Zr$_2$GaN(11-20) surface (R3m, rhombohedral), d$_{slab}$ = 9.7 Å | r2SCAN+SOC | work function 3.03 eV